r²SCAN on HSE06 geometries run on wurtzite GaN (P63mc), Mg on Ga's site, charge 0, spin 1/2, about C1 symmetry, nucleus: Ga with 4 N at 1.91 to 1.96 Å, 1.91 Å from the atom with the most spin, mean of 2 alike, the lower in isotropic coupling's size of 2 such (remark: may not be the lowest state of this charge; the cell is far too small for this state) finished: e²qQ/h for ⁶⁹Ga = -11.3 MHz, integrated spin magnetization in the atom's Voronoi volume = -0.001 electrons